Simulation summary

[HSE06 hybrid DFT] La2Au4GaGe3 (C222): DOS within ~0.4 eV of EF = 0.292 states/eV per atom
[r²SCAN+rVV10+SOC] CoIn8 intermetallic (P31m, no. 157): DOS within ~0.4 eV of EF = 0.460 states/eV per atom
[HSE06 hybrid DFT] Ir5In3 intermetallic (Cmmm, no. 65), neutral point defect V_{Ir} (site 1 of 3), supercell size: 32 atoms: DOS within ~0.4 eV of EF = 0.469 states/eV per atom
[HSE06 hybrid DFT] La2PdAs2 (lanthanum palladium arsenide) (P63/mmc, no. 194), neutral point defect La_{Pd}, supercell size: 30 atoms: DOS within ~0.4 eV of EF = 0.265 states/eV per atom
[DFT (PBEsol)] Ti4In5AgAl6 intermetallic (Fmmm, no. 69): DOS within ~0.4 eV of EF = 0.550 states/eV per atom, formation energy referenced to the Pmmm phases of Ti2Ag3Al3 and Ti2In3Al3 = -48.03 meV per atom
[WC] SrCuO2 (strontium copper oxide) (Cmcm, no. 63), point defect La_{Sr}, 1/8 substitution: DOS within ~0.4 eV of EF = 0.219 states/eV per atom
[DFT (PBEsol)] In5Te6 (indium telluride) (C2/m, no. 12), neutral point defect C_{i}, supercell size: 33 atoms: DOS within ~0.4 eV of EF = 0.276 states/eV per atom
[DFT (PBEsol)] Ti8AlC4 (I4/m), neutral Ti vacancy (site 1 of 2), 26-atom cell: DOS within ~0.4 eV of EF = 0.678 states/eV per atom
[r2SCAN meta-GGA] PtNi2Cu3Al6 intermetallic (Fmm2, no. 42), point defect Fe_{Cu} (next to 8 Al, 4 Cu and 2 Ni), 1/6 substitution: DOS within ~0.4 eV of EF = 0.285 states/eV per atom, electron spin polarization in an energy window around EF = -9.84 %, net spin magnetization integrated over the cell = 1.797 μB, largest single-site spin moment (m_max) = 1.701 μB
[HSE06 hybrid DFT] Hf2Nb2In (I4/mmm), Ag substituting for In, 1 in 5: DOS within ~0.4 eV of EF = 0.742 states/eV per atom
[DFT (PBEsol)] Ti2AlC MAX phase (P63/mmc), Cr substituting for Al, 1 in 8: DOS within ~0.4 eV of EF = 0.516 states/eV per atom, electron spin polarization in an energy window around EF = 4.65 %, net spin magnetization integrated over the cell = 3.783 μB, largest single-site spin moment (m_max) = 3.178 μB
[OFR2] Ni3In (P63/mmc), Ag substituting for In, 1 in 6: DOS within ~0.4 eV of EF = 1.088 states/eV per atom, electron spin polarization in an energy window around EF = -35.95 %, largest single-site spin moment (m_max) = 0.322 μB
[TM] CaYS2 (calcium yttrium sulfide) (R-3m, no. 166), point defect Pb_{Ca}, 1/7 substitution: DOS within ~0.4 eV of EF = 0.367 states/eV per atom
[r2SCAN meta-GGA] Mg2ScPd3 intermetallic (P4/mmm, no. 123), neutral point defect V_{Pd} (next to 4 Mg, 6 Pd and 4 Sc), supercell size: 24 atoms: DOS within ~0.4 eV of EF = 0.453 states/eV per atom
[vdW-DF-cx] NbTa5W3 intermetallic (Imm2, no. 44): DOS within ~0.4 eV of EF = 0.961 states/eV per atom
[HSE06 hybrid DFT] PtAg5 intermetallic (P-6m2, no. 187), point defect Au_{Ag} (site 2 of 3), 1/20 substitution (remark: doubtful): DOS within ~0.4 eV of EF = 0.293 states/eV per atom